Computed values

At the r²SCAN level, Mg on In's site next to Si on In's site in zinc-blende InP (F-43m) (charge 0) shows a Bader charge of P (one atom 1.3 Å from the defect's centre) of -1.23 e, a Bader charge of P (mean over 2 atoms 3.1 Å from the defect's centre) of -1.02 e, a Bader charge of P (mean over 2 atoms 3.3 Å from the defect's centre) of -1.05 e, a Bader charge of In (mean over 4 atoms 3.5 Å from the defect's centre) of 0.82 e, a Bader charge of P (one atom 4.2 Å from the defect's centre) of -1.03 e and a Bader charge of P (one atom 4.4 Å from the defect's centre) of -1.05 e.

According to harmonic transition-state theory on rev-vdW-DF2, HCOOH(a) → CHOH(a) + O(a) on the Ir(211) surface with a preadsorbed fluorine density of 12.8 atoms/nm² (lateral cell area: 1.09 nm²) (remark: this method missed its lab check on clean surfaces' barriers; the layer rearranges into a higher form than its reference, and a lower one may exist; the barrier may be too low, as DFT didn't follow the whole path) has a log10 of the forward rate constant in s⁻¹ (200 °C) of -13.2, a log10 of the forward rate constant in s⁻¹ (300 °C) of -8.8, a log10 of the forward rate constant in s⁻¹ (400 °C) of -5.6, a log10 of the backward rate constant in s⁻¹ (300 °C, per site at unit coverages) of -4.0 and a log10 of the reaction probability per collision from the gas (300 °C, if the layer doesn't block it) of -16.4.